With a mean-field microkinetic model on RPBE//rev-vdW-DF2 (worse than guessing on published processes), we obtain for thermal Rh ALD (Rh(C2H4)2(acac) + Al(CH3)3) on Rh(211) (doses: 10 Pa for 2 s then 100 Pa for 10 s, with 5 s purges, acac: acetylacetonate) (remark: this model missed its lab check; every site acts as a step edge in the model; the model has no sink for the precursor's carbon, so any that stays limits growth; saturation is unsure, as dense layers rebuild the surface; no growth of Rh, with solid RhAl favoured; that may be false, as this functional puts deposition too far uphill) a net Rh gain per ALD cycle at a substrate temperature of 300 °C of 0.00 atoms/nm².